First-principles data

GGA-PBE predicts that GeSi3 in P3m1, #156 has a length of lattice vector a of 3.896 Å, a unit-cell parameter c of 6.436 Å, a mass density of 3.079 g cm⁻³, a mean nearest-neighbour distance of 2.386 Å and a mean separation ⟨d⟩ between germanium and its 4 closest neighbors of 2.410 Å.

LDA gives Co2FeSi in Fm-3m a net magnetization of 1.28 μB/atom. In the lab, it shows a saturation moment per atom of 1.5 μB (L2_1, 5 K, bulk, prepared at 1000 C).

GGA-PBEsol predicts that CNZr3 in R32, #155 has a length of lattice vector a of 5.658 Å, a unit-cell parameter c of 15.78 Å, a mass density of 6.825 g cm⁻³, a mean nearest-neighbour distance of 2.273 Å and a mean separation ⟨d⟩ between zirconium and its 4 closest neighbors of 2.291 Å.

GGA-PBEsol predicts that GeO8SiZr2 in Pm, #6 has a harmonic mean of the directional hole effective masses of 1.830 m_e.

rev-vdW-DF2 predicts that Sn2Ge2TeSSe2 in Pm (2 + 2 superlattice) (remark: doubtful: the gap is so narrow that the bands may be inverted) has a harmonic mean of the directional hole effective masses of 0.306 m_e.

GGA-PBEsol predicts that MoN4WZr2 in P-6m2, #187 (3/3 superlattice) has a D(E) averaged from about 0.4 eV below to about 0.4 eV above EF of 0.413 states/eV per atom.

GGA-PBE predicts that FeNiSeTe in P3m1, #156 (3/3 superlattice) has a D(E) averaged from about 0.4 eV below to about 0.4 eV above EF of 0.982 states/eV per atom, a spin polarization near the Fermi level of -33.89 % and a largest local spin magnetic moment μ_spin of 2.388 μB.

GGA-PBE predicts that Cd3S2SeTeZn in Pm, #6 (3/3 superlattice) has a mean atomic volume of 27.8 A^3/atom.

PW91 gives Co2Ni2PdPt in P3m1, #156 (1/1 superlattice) a net magnetization of 0.93 μB/atom.

GGA-PBE predicts that TaNbCN in Pmm2 (2 + 2 superlattice) has a D(E) averaged from about 0.4 eV below to about 0.4 eV above EF of 0.522 states/eV per atom.

GGA-PBEsol gives BiLiMg in P4/nmm, #129 a mean atomic volume of 22.7 A^3/atom.

LDA gives an ultrathin sheet of HfSTe (remark: doubtful: the gap is so narrow that the bands may be crossed or inverted) a computed smallest valence-to-conduction band gap at the same k-point of 0.540 eV.